DFT results

r2SCAN+rVV10 run on film of TiSi2(111) (Fddd) on BaMg2As2(0001) (remark: this method failed a lab check: work of separation) finished: ideal work of separation (W_sep) = 1.03 J m-2
r2SCAN+rVV10 run on P4/mmm MnPd(001) on Fm-3m Ni(100) finished: ideal work of separation (W_sep) = 4.33 J m-2, shortest distance across the interface = 2.36 angstrom, work function difference (MnPd minus Ni) = -0.42 eV
r²SCAN run on PtSn contact on ZnO(10-10) finished: interfacial energy γ = 1.18 J m-2
r2SCAN+rVV10 with HSE06 band edges run on Fm-3m TiN(100) on P21/c Ba2TiO4(001) (remark: this method failed a lab check: a barrier's change between two metals on one substrate) finished: electron injection barrier = 1.83 eV, hole injection barrier = 3.93 eV